First-principles data

| compound | symmetry | case | method | work function Φ [eV] | experiment |
|---|---|---|---|---|---|
| Cu3NiO6 | No. 65 | (021) face | DFT-r2SCAN | 6.36 | - |
| WTc3 | No. 131 | (212) face | DFT-r2SCAN | 4.47 | - |
| Co4PtGa5 | No. 83 | (210) face | DFT-r2SCAN | 4.67 | - |
| MnRuSn | No. 129 | (001) face | DFT-r2SCAN | 4.14 | - |
| Sc4SiB4S | P-6m2 | (0001) surface | DFT-r2SCAN | 5.28 | - |
| Y2Hg9Ge4F24 | P-1 | (001) surface | r²SCAN+D4 | 4.68 | - |
| Sm3Bi7 | No. 71 | (010) face | r²SCAN+rVV10 | 4.56 | - |
| HfTaP2 | No. 194 | (10-14) face | DFT-r2SCAN | 4.20 | - |
| Pt2Si | No. 225 | (100) face | DFT-r2SCAN | 5.04 | Pt2Si (I4/mmm): work function = 5.6 eV |
| BaTaN2 | No. 129 | (001) face | DFT-r2SCAN | 2.99 | - |
| Sc3Os3Ge2Si | No. 189 | (10-10) face | DFT-r2SCAN | 4.08 | - |
| TiNb2 | No. 11 | (310) face | r²SCAN+rVV10 | 4.64 | - |
| Ba2HgTaO6 | No. 225 | (210) face | r²SCAN+rVV10 | 5.62 | - |
| TaNiB2 | No. 12 | (31-1) face, treated as non-magnetic | DFT-PBEsol | 4.64 | - |
| Ba2HgO4 | No. 139 | (001) face | DFT-r2SCAN | 3.15 | - |
| Nb5Ni2B5 | No. 63 | (021) face, treated as non-magnetic | DFT-r2SCAN | 4.09 | - |
| B1 NbC | - | (100) face | DFT-r2SCAN | 3.65 | NbC (Fm-3m): work function = 4.02 eV (298 K) |
| ε1-Cu3Ge | Pmmn | (201) surface | DFT-r2SCAN | 4.59 | Cu3Ge (ε1 (orthorhombic), Pmmn): work function = 4.47 eV (film, epitaxial on c-plane sapphire, twinned, average over surface, KPFM) |
| Ag2Te3 | R-3m | (11-26) surface | r²SCAN+rVV10 | 5.01 | - |
| Cs6O | No. 139 | (112) face | DFT-r2SCAN | 1.67 | - |
| Rh3Bi2S2 | No. 166 | (0001) face | DFT-r2SCAN | 4.56 | - |
| HfZrCu | C2/m | (11-2) surface | DFT-r2SCAN | 3.91 | - |
| FeGa3 | P42/mnm | (111) surface, no spin | DFT-r2SCAN | 4.32 | - |
| Zr6ReOs2 | No. 63 | (010) face | DFT-r2SCAN | 3.04 | - |